Calculated properties

HISS gives Sr₆ZnIn (C2/m, #12) a DOS within ~0.4 eV of EF of 0.706 states/eV per atom.
HSE06 predicts that Zr substituting for Al in purple plague (AuAl2) (Fm-3m) (1 in 32) (remark: doubtful) has a DOS within ~0.4 eV of EF of 0.286 states/eV per atom.
r²SCAN gives a neutral S vacancy in Sc8CN3S3 (R-3m) (30-atom cell) a DOS within ~0.4 eV of EF of 0.387 states/eV per atom.
TM gives Ru₃PdAl₄ (Pmmm, #47) a DOS within ~0.4 eV of EF of 0.507 states/eV per atom.
optB88-vdW gives MgScPtCu (F4̄3m, #216) a DOS within ~0.4 eV of EF of 0.585 states/eV per atom.
HSEsol gives NiPdSi (P-62m) a DOS within ~0.4 eV of EF of 0.179 states/eV per atom.
r²SCAN predicts that cadmium on the bismuth site in Y₄Bi₃ (I4̄3d, #220) (1 in 12) has a DOS within ~0.4 eV of EF of 0.896 states/eV per atom.
r²SCAN predicts that La₂Pd₃AuAs₄ (P4̄m2, #115) has a DOS within ~0.4 eV of EF of 0.354 states/eV per atom.
HISS gives a neutral Au vacancy (next to 1 In and 8 Mg) in Mg3Au2In (Pmc21) (24-atom cell) (remark: doubtful) a DOS within ~0.4 eV of EF of 0.258 states/eV per atom.
r2SCAN+SOC predicts that RuZn₆ (Fm3̄m, #225) has a DOS within ~0.4 eV of EF of 0.331 states/eV per atom.
HSE06 gives lead on the indium site in AuIn (P6₃/mmc, #194) (1 in 16) a DOS within ~0.4 eV of EF of 0.331 states/eV per atom.
r²SCAN predicts that lithium on the gold site in AuCu₃ (Pmmm, #47) (1 in 8) has a DOS within ~0.4 eV of EF of 0.279 states/eV per atom.
HSE06 gives W₂Ru₄IrPt (Amm2, #38) a DOS within ~0.4 eV of EF of 0.314 states/eV per atom and a ΔH_mix relative to WRu₂Ir (Cmcm) and WRu₂Pt (Cmcm) of -8.081 meV/atom.
PBEsol predicts that copper on the magnesium site (site 3 of 3) in Ca₂Mg₉La (C2/m, #12) (1 in 27) has a DOS within ~0.4 eV of EF of 0.684 states/eV per atom.
HSE06 gives neutral interstitial oxygen in Sc₂MnPd₉ (P4/mmm, #123) (24-atom cell) a DOS within ~0.4 eV of EF of 0.432 states/eV per atom, a spin polarization near the Fermi level of -8.48 %, a total spin magnetic moment of the cell of 9.608 μB and a largest atomic spin magnetic moment of 4.491 μB.
PBEsol gives neutral interstitial carbon in HfCr₃Ge₂ (P6₃/mmc, #194) (36-atom cell) (remark: doubtful) a DOS within ~0.4 eV of EF of 0.738 states/eV per atom, a spin polarization near the Fermi level of -43.12 %, a total spin magnetic moment of the cell of 8.087 μB and a largest atomic spin magnetic moment of 1.317 μB.